Q: What does OFR2 give for CuNi2AuIn2 [Cmmm]?
A: The electronic density of states near the Fermi level (within about 0.2 eV) is 0.503 states/eV per atom.

Task: estimate the MS1 result for In5N2Sb3 [Imm2] (under uniaxial strain of +0.8% in the [010] direction).
Answer: electronic density of states near the Fermi level (within about 0.2 eV) 0.250 states/eV per atom

Q: What does HSEsol give for Re3Si [Fm-3m]?
A: The electronic density of states near the Fermi level (within about 0.2 eV) is 0.476 states/eV per atom, the mean Fermi velocity ⟨vF⟩ is 4.718 10⁵ m/s, the G_Hill is 72.73 GPa, the isotropic Young's modulus in the Voigt–Reuss–Hill (VRH) scheme is 204.6 GPa, the C11 is 463.6 GPa and the C12 is 317.4 GPa.

Task: estimate the SCAN result for Y2Pt4ZnPb3 [P-4m2].
Answer: electronic density of states near the Fermi level (within about 0.2 eV) 0.439 states/eV per atom

Q: What does DFT-HSE06 give for MgTa2Pt4Zn [R-3m]?
A: The electronic density of states near the Fermi level (within about 0.2 eV) is 0.451 states/eV per atom.

Task: estimate the DFT-r2SCAN result for TaNbTe4 [R3m].
Answer: electronic density of states near the Fermi level (within about 0.2 eV) 0.702 states/eV per atom

Q: What does OFR2 give for W6NiGa [Pm-3]?
A: The electronic density of states near the Fermi level (within about 0.2 eV) is 0.564 states/eV per atom.

Q: What does AM05 give for Ti2TaAl3 [Cmmm] (under uniaxial strain of -1.2% in the [100] direction)?
A: The electronic density of states near the Fermi level (within about 0.2 eV) is 0.680 states/eV per atom.